Calculated properties

crystal; symmetry; method; result
Ge2Sn5Si; Cmm2, orthorhombic; LDA; theoretical VBM–CBM gap 0.00 eV
Ti3VC2Sb2; P3m1, trigonal; LDA; electronic DOS in a window of about ±0.2 eV centered on the Fermi energy 0.527 states/eV per atom